{"compound": "trigonal TeAsCl", "space_group": "P3m1", "method": "r2SCAN+D3(BJ)", "average volume per atom [Å³/atom]": 27}
{"compound": "Cd3PbSe4", "space_group": "Pmmm", "method": "AM05", "average volume per atom [Å³/atom]": 24}
{"compound": "tetragonal Ag2CdPbO4", "space_group": "I-42m", "method": "MACE-MPA-0 (machine-learned potential)", "average volume per atom [Å³/atom]": 18}
{"compound": "hexagonal CaCdOSe", "space_group": "P63mc", "method": "r2SCAN+rVV10", "average volume per atom [Å³/atom]": 21}